First-principles data

compound & system & method & remark & energy of the overall reaction per atom removed [eV] \\
\hline
β-ZrF4 (100) surface & reaction Zr* + 4 F* + 2 NH3(g) → Zr vacancy + ZrF4(NH3)2(g) at a top Zr atom (originally bonded to 6 F), 1.54 nm² surface cell & HSE06-D3(BJ)//r2SCAN+rVV10 & not checked against measurements & 1.31 \\